formula & symmetry & case & theory & remark & migration barrier for diffusion within the (010) plane (without zero-point energy) [eV] & migration barrier for diffusion within the (010) plane (with zero-point energy from r2SCAN) [eV] \\
\hline
TiSi2 & Cmcm & Ar migration by the interstitial mechanism, on the way Ar takes a site of Si and pushes that atom out & r2SCAN+rVV10 on rescaled r2SCAN geometries & not checked against measurements; the lowest interstitial has a host atom off its site, which may take a high barrier to reach; the small cell strains the interstitial, raising its energy; the small cell strains the saddle, raising its energy; the barrier within one plane is at rougher settings; one hop wasn't confirmed by a DFT saddle, so a barrier may be higher; a lower path may have been missed; reaching this path from the most stable site may cost more & 1.04 & 1.03 \\